formula	symmetry	case	experiment	method	remark	result
L12 trinickel aluminide	-	+3.6% biaxial strain parallel to (110), zero out-of-plane strain	unstrained Ni3Al (L12, Pm-3m): saturation moment per atom 0.0575 μB	WC	doubtful: the smearing may have much effect on the result	magnetic moment 0.17 μB/atom
Ba₂La₂O₂S₃	C2/m	keeping the Sr₂La₂O₂S₃ lattice	-	r2SCAN	-	mean NN distance 2.478 Å; average Ba-site bond length (3 nearest neighbors) 2.605 Å
CsNa₂Au₃Bi₂	R-3m	-	-	revM11	doubtful	computed band gap 4.16 eV
AlBNP	P3m1	-3% strain applied along the [1-100] axis	-	r2SCAN	-	strain energy 12.39 meV atom⁻¹; uniaxial tensile stress (negative in compression) -11.42 GPa
Mg₄YSc₃Ir₂	Amm2	-	-	AM05	-	N(E) within ~0.2 eV of EF 0.523 states/eV per atom
GaBNP	P3m1	(0001) in-plane biaxial strain of -2.4%	-	PBEsol	-	cell length a 3.102 Å; lattice constant c 5.380 Å; ρ_calc 4.647 g/cm³; mean NN distance 1.754 Å; shortest bond length from N to its first coordination sphere 1.572 Å; longest N–neighbour distance in the first coordination sphere 1.572 Å
IrAl₃	Cmcm	-	-	vdW-DF-cx	-	N(E) within ~0.2 eV of EF 0.222 states/eV per atom
MoGeO2	R-3m	-	-	r2SCAN	-	cell length a 2.802 Å; lattice constant c 20.77 Å; ρ_calc 7.077 g/cm³; mean NN distance 2.107 Å; shortest bond length from O to its first coordination sphere 2.103 Å; longest O–neighbour distance in the first coordination sphere 2.118 Å
AlInSSe₂	Cc	-	-	PET-OMAD-S (machine-learned potential)	-	shear modulus (VRH average) 16.27 GPa; modulus of elasticity (Hill average) 39.82 GPa; maximum zone-centre phonon frequency ω_max of the modelled cell 480.4 cm-1; ΔH_mix relative to Al₂SSe₂ (Cc) and In₂SSe₂ (Cc) 4.432 meV atom⁻¹; Voigt-Reuss-Hill Poisson ratio ν_VRH 0.223; longitudinal sound velocity vl (polycrystalline) 3.274 km/s
Ta₂Mn	I4/mmm	-	-	mBEEF	-	computed band gap 0.00 eV
LaTeO3F	P-1	-	-	HSE06+BSE	doubtful	EB of the lowest-lying direct exciton 1.255 eV; excitation energy of the lowest-lying bright excitonic state 3.858 eV; n_BSE(589 nm) 1.913
Na₂Li₂SnO₄	C2/m	-	-	PBEsol+D3(BJ)	doubtful: it includes the strain energy of another functional's geometry	formation energy per atom -1.87 eV atom⁻¹
SnGe₉Si₂	P3m1	-	-	PBEsol	metallic, and in good metals electrons carry most of the heat; the lattice part leaves out scattering by electrons, so may be too high	lowest ω_opt(Γ) (< 0 if imaginary) 34.47 cm-1; Tr(κL)/3 at room temperature 21.41 W/mK; lattice thermal conductivity perpendicular to the c axis at room temperature 26.31 W/mK; average κL at room temperature (isotopically pure) 23.66 W/mK
HfZr2TiO8	I-42m	-1% biaxial strain in the (001) plane	-	r2SCAN	-	volume 10.9 Å³ per atom
Ag2ZnSiSTe3	Cm	-	-	HSE06	-	formation energy per atom -0.32 eV atom⁻¹
wolframite nickel tungsten oxide	-	(001) in-plane biaxial strain of -1%	-	PBEsol	not the ground state	lowest ω_opt(Γ) (< 0 if imaginary) 98.80 cm-1
RuCuGa₂	P4/mmm	-	-	MS1	-	computed band gap 0.00 eV
zirconium(III) nitride	P-62m	(0001) in-plane biaxial strain of +2.4%	-	PET-OMAD-S (machine-learned potential)	-	lowest ω_opt(Γ) (< 0 if imaginary) 148.5 cm-1
Sr₂Cr₂OS₂F₂	I4/mmm	under 12 GPa pressure	-	HSE06	-	magnetic moment 0.89 μB/atom
Ti6InSn2	P-62m	-	-	PBEsol	-	elastic stiffness c33 131.9 GPa; elastic stiffness c44 66.71 GPa; Voigt-Reuss-Hill Poisson ratio ν_VRH 0.336; longitudinal sound velocity vl (polycrystalline) 5.229 km/s; vt (polycrystal) 2.598 km/s; Debye temperature ΘD from the average sound velocity 328.2 K
K₂InBiI₅Br	P1	-	-	PBEsol	-	bulk modulus 14 GPa
Na₃LiSr₂O₄	Cm	-	-	PBEsol	-	⟨ε∞⟩ 3.427; static refractive index n(0) averaged over directions 1.851
Pt2Mo-type VNi₂	Immm	+3% [001] uniaxial strain, lateral dimensions fixed	-	vdW-DF3-opt2	-	N(E) within ~0.2 eV of EF 0.873 states/eV per atom; Fermi-surface average of vF 3.430 10⁵ m/s; strain energy 11.00 meV atom⁻¹; uniaxial tensile stress (negative in compression) 10.49 GPa
ScInTe₂	R-3m	-	-	PET-OMAD-S (machine-learned potential)	-	bulk modulus 35 GPa